Calculated properties

When CsVS2 (C2/c, #15) is calculated with DFT (r2SCAN) (remark: doubtful), the volume is 30.4 Å³ per atom.
We ran mBEEF on PdFeOTe (P4/nmm) (at 4.5 GPa) (remark: doubtful: it relaxed to a cell whose proportions differ from the given one's by over 8%) and found that its volume is 16.2 Å³ per atom.
When Mo2Al (I4/mcm) is calculated with DFT (r2SCAN), the volume is 15.3 Å³ per atom.
We ran optPBE-vdW on SrRh2B2N (I4/mmm, #139) (under 5 GPa pressure) and found that its volume is 12.5 Å³ per atom.